formula	space group	case	functional	remark	electron affinity (EA) [eV]
(0 1 0) ordered Hg0.5Cd0.5Te surface	Pmn2_1, #31	outermost layer HgTe, subsurface HgTe, from the bulk band edges	HSE	-	4.70
Ca2MnVO6	P21/m	(12-1) surface, ending in half a plane of O over half a plane of O and O, from the bulk band edges	r²SCAN+U	-	4.98
(0 1 0) Ba2ZnBi2 surface	Ibam, #72	outermost layer Ba, subsurface Bi, from the bulk band edges	HSE	-	2.47
(10-11) SrZnNiF6 surface	P-31c, #163	outermost layer F, subsurface F and Ni, from the bulk band edges	r²SCAN+U	-	2.24
(10-11) calcium zirconium trioxide surface	R-3c, #167	outermost layer half a layer of CaO, subsurface O, from the bulk band edges	r²SCAN	-	1.55
(0 0 1) Hg2SnSiP4 surface	I-4, #82	outermost layer half a layer of P, subsurface HgSi, from the bulk band edges	HSE	-	4.53
(0 1 0) ZnBeSe2 surface	Cm, #8	outermost layer ZnBeSe2, subsurface ZnBeSe2, from the bulk band edges	HSE	-	2.76
(0 0 1) W(PO4)F surface	C2/c, #15	outermost layer O, subsurface O and W, from the bulk band edges	r²SCAN+U	-	5.92
(1 1 0) LiCa2C3H surface	P4/mbm, #127	outermost layer half a layer of Li2H2, subsurface Ca, from the bulk band edges	HSE	-	0.02
(1 0 -1) LaNb3O9 surface	P2_1/m, #11	outermost layer La, subsurface 2 O, from the bulk band edges	r²SCAN	-	3.03
(2 0 1) BiSbS3 surface	Pnma, #62	outermost layer S, subsurface Bi, from the bulk band edges	r²SCAN+rVV10	-	4.34
(1 0 0) C10H18Cu2N4O10 surface	P-1, #2	outermost layer H (out of CuH2C), subsurface H (out of HO2), N (out of NH), H (out of NH), 2 O (out of HO2), CuHC (out of CuH2C) and H, from the bulk band edges	r²SCAN+rVV10	-	3.48
(10-12) Sr3HfTi2O9 surface	P-3m1, #164	outermost layer half a layer of O, subsurface Sr3HfTi2O3, from the bulk band edges	r²SCAN	-	3.70
chalcopyrite BeSnAs2	I-42d	(001) surface, ending in half a plane of As over BeSn, from the bulk band edges	r²SCAN	-	4.23
(0 1 1) chromium(III) nitride surface	Immm, #71	outermost layer half a layer of Cr, subsurface N, from the bulk band edges	HSE	-	2.64
(0 1 0) thallium lead triiodide surface	Cmcm, #63	outermost layer half a layer of Tl, subsurface 2 I, from the bulk band edges	HSE	-	2.95
Yb2O2(CN2)	P-3m1, #164	(01-11) surface plane, outermost layer O, subsurface N, from the bulk band edges	HSE	-	2.55
CdSO4	Cmcm	(110) surface, ending in O over S and 2 O, from the bulk band edges	HSE	-	5.77
(21-34) YScN2 surface	R-3m, #166	outermost layer YScN2, subsurface YScN2, from the bulk band edges	r²SCAN	-	2.97
(1 1 0) ordered Ba0.75Sr0.25F2 surface	I4/mmm, #139	outermost layer BaSrF4, subsurface Ba2F4, from the bulk band edges	r²SCAN	-	0.06
(1 1 0) Na5WO4N surface	Cmc2_1, #36	outermost layer NaO, subsurface NaO and NaWO, from the bulk band edges	r²SCAN	-	0.94
(1 0 0) inverse spinel magnesium indate surface	P4_122, #91	outermost layer half a layer of O, subsurface half a layer of In, half a layer of O and MgIn3O4, from the bulk band edges	HSE	-	4.68
(0 0 1) Ho(TeO3)Cl surface	Pnma, #62	outermost layer Cl, subsurface O, from the bulk band edges	r²SCAN	4f levels left out	2.79
(0 0 1) Sr6Y2Al4O15 surface	C2, #5	outermost layer half a layer of Sr, subsurface O, from the bulk band edges	r²SCAN	-	-0.85